Simulation summary

At the optB88-vdW//rev-vdW-DF2 level, the reaction SiH2I2* → SiH2I* + I* on Si-terminated PtSi(011) (axes b < a < c) precovered with 6.3 Cl per nm² (cell cross-section 1.58 nm^2) (remark: not checked against measurements; the surface itself rearranges) shows a reaction energy with each species adsorbed separately of 0.31 eV.
According to rev-vdW-DF2 on r2SCAN+rVV10 geometries, the reaction Si-O + HF → Si-F + H-O of one molecule with one Si-O bond in borophosphosilicate glass (Si₂₈B₆P₄O₇₅, B:P:Si = 3:2:14) (search over bonds of this kind, lowest result) (remark: the same calculation in r2SCAN+rVV10 missed its lab check on reaction energies; the glass is a bond-switching model) has a reaction energy relative to the gas-phase molecule and the pristine glass (negative = exothermic) of -0.63 eV.
According to r2SCAN+rVV10, the reaction [C5H4N]* + HfI4 → I* + [C5H4N]HfI3* at a full inhibitor layer of pyridine (bound by pyridine → C5H4N* + ½ H2; 4.7 per nm²) on Cu(111) (clean surface) (simulation cell cross-section 1.48 nm²) (remark: not checked against measurements; a surface atom is drawn up, over an unknown barrier) has a ΔE_rxn (separated reactants → adsorbed products) of 0.94 eV.
According to rev-vdW-DF2//r2SCAN+rVV10, the reaction O-H* + B2H6 → O-B2H5* + H2 (first ligand exchange) on low-cristobalite SiO₂(101) with 4.9 single silanol groups per square nanometre (periodic surface cell, 1.63 nm²) (remark: not checked against measurements; other bonds change too) has a net reaction energy including product desorption, from separated reactants to separated products of -0.01 eV, a reaction energy ΔE, separated reactants → adsorbed products (before desorption) of -0.03 eV and a product desorption energy of 0.02 eV.